DFT results

* ferroelectric orthorhombic HfO2, complex of hafnium-site silicon and oxygen-site carbon, energetically preferred configuration in each charge state: DD-r²SCAN (remark: the supercell may bias an open shell's anisotropy; not checked against measurements) min eig(P_ij), elastic dipole tensor, q = +1, E_F − E_VBM = 0 (positive for expansion) -12.4 eV, median eigenvalue of P_ij for q = +1 and E_F = E_v (positive = lattice expansion) 0.0 eV, highest principal component of the elastic dipole tensor, P_max (charge state +1, Fermi level at the valence band maximum, positive for expansion of the host) 8.5 eV
* HfZrO4 (Pc), hafnium-site iron, alloy with ordered site occupancies, energetically preferred defect structure taken separately for each charge: r²SCAN (remark: the supercell may bias an open shell's anisotropy; not checked against measurements) min eig(P_ij), elastic dipole tensor, q = -1, E_F − E_VBM = 0 (positive for expansion) -2.8 eV, median eigenvalue of P_ij for q = -1 and E_F = E_v (positive = lattice expansion) -1.6 eV, highest principal component of the elastic dipole tensor, P_max (charge state -1, Fermi level at the valence band maximum, positive for expansion of the host) 1.7 eV
* 4H-SiC, potassium in an interstitial position, ground-state configuration along the migration path: GGA-PBEsol (remark: depends on the cell's size; not checked against measurements) min eig(P_ij), elastic dipole tensor, q = +1, E_F − E_VBM = 0 (positive for expansion) 16.8 eV, median eigenvalue of P_ij for q = +1 and E_F = E_v (positive = lattice expansion) 16.8 eV, highest principal component of the elastic dipole tensor, P_max (charge state +1, Fermi level at the valence band maximum, positive for expansion of the host) 47.0 eV
* wurtzite ZnO (P6_3mc), complex of a vacancy on the zinc sublattice and zinc-site copper, ground-state configuration along the migration path: GGA-PBEsol (remark: a rival form or path lies close; the supercell may bias an open shell's anisotropy; not checked against measurements) min eig(P_ij), elastic dipole tensor, q = -2, E_F − E_VBM = 0 (positive for expansion) -2.0 eV, median eigenvalue of P_ij for q = -2 and E_F = E_v (positive = lattice expansion) -0.5 eV, highest principal component of the elastic dipole tensor, P_max (charge state -2, Fermi level at the valence band maximum, positive for expansion of the host) 0.7 eV
* α-Al2O3 (R-3c), As on O's site, in its lowest form at each charge: DD-r²SCAN (remark: not checked against measurements) min eig(P_ij), elastic dipole tensor, q = +1, E_F − E_VBM = 0 (positive for expansion) 22.1 eV, median eigenvalue of P_ij for q = +1 and E_F = E_v (positive = lattice expansion) 28.8 eV, highest principal component of the elastic dipole tensor, P_max (charge state +1, Fermi level at the valence band maximum, positive for expansion of the host) 47.8 eV
* monoclinic ZrO2 (P21/c), Ti on Zr's site, in its lowest form at each charge: DD-r²SCAN (remark: not checked against measurements) lowest principal value of the force dipole tensor at defect charge q = 0 (positive when it dilates the crystal) -10.9 eV, intermediate eigenvalue of the elastic dipole tensor in charge state 0 (positive for lattice expansion) -7.0 eV, largest eigenvalue of the defect force-dipole tensor at charge 0 (positive when the defect expands the lattice) -5.1 eV
* beta-Ga2O3 (C2/m), complex of a vacancy on the gallium sublattice and gallium-site beryllium, ground-state configuration along the migration path: HSE (remark: the pair may not be bound; a rival form or path lies close; not checked against measurements) min eig(P_ij), elastic dipole tensor, q = -4, E_F − E_VBM = 0 (positive for expansion) -4.2 eV, median eigenvalue of P_ij for q = -4 and E_F = E_v (positive = lattice expansion) -2.4 eV, highest principal component of the elastic dipole tensor, P_max (charge state -4, Fermi level at the valence band maximum, positive for expansion of the host) 0.7 eV
* bixbyite In2O3, argon in an interstitial position, ground-state configuration along the migration path: HSE (remark: not checked against measurements) lowest principal value of the force dipole tensor at defect charge q = 0 (positive when it dilates the crystal) 11.4 eV, intermediate eigenvalue of the elastic dipole tensor in charge state 0 (positive for lattice expansion) 29.1 eV, largest eigenvalue of the defect force-dipole tensor at charge 0 (positive when the defect expands the lattice) 29.1 eV
* diamond-cubic Ge (Fd-3m), copper substitutional, energetically preferred configuration in each charge state: r²SCAN (remark: the spin is unsure) min eig(P_ij), elastic dipole tensor, q = -1, E_F − E_VBM = 0 (positive for expansion) -8.9 eV, median eigenvalue of P_ij for q = -1 and E_F = E_v (positive = lattice expansion) 1.5 eV, highest principal component of the elastic dipole tensor, P_max (charge state -1, Fermi level at the valence band maximum, positive for expansion of the host) 1.5 eV
* wurtzite AlN, nitrogen-on-aluminum antisite defect, energetically preferred configuration in each charge state: DD-r²SCAN (remark: not checked against measurements) min eig(P_ij), elastic dipole tensor, q = +1, E_F − E_VBM = 0 (positive for expansion) -16.3 eV, median eigenvalue of P_ij for q = +1 and E_F = E_v (positive = lattice expansion) -10.4 eV, highest principal component of the elastic dipole tensor, P_max (charge state +1, Fermi level at the valence band maximum, positive for expansion of the host) 2.8 eV
* C (Fd-3m), interstitial N, in its lowest form at each charge: r²SCAN min eig(P_ij), elastic dipole tensor, q = +1, E_F − E_VBM = 0 (positive for expansion) 8.4 eV, median eigenvalue of P_ij for q = +1 and E_F = E_v (positive = lattice expansion) 19.9 eV, highest principal component of the elastic dipole tensor, P_max (charge state +1, Fermi level at the valence band maximum, positive for expansion of the host) 56.5 eV
* Si-I, complex of an arsenic substitutional and an aluminum substitutional, energetically preferred configuration in each charge state: DD-r²SCAN lowest principal value of the force dipole tensor at defect charge q = 0 (positive when it dilates the crystal) 3.8 eV, intermediate eigenvalue of the elastic dipole tensor in charge state 0 (positive for lattice expansion) 4.4 eV, largest eigenvalue of the defect force-dipole tensor at charge 0 (positive when the defect expands the lattice) 4.4 eV